Simulation summary

When Zn4Si3GeN8 (space group P1) is calculated with SevenNet-0+D3(BJ) (machine-learned potential), the bulk modulus B is 197 GPa.
We ran DFT (PBE) on YInN₂ (space group C2/m, no. 12) (+2% strain applied along the [100] axis) and found that its theoretical energy gap is 0.48 eV.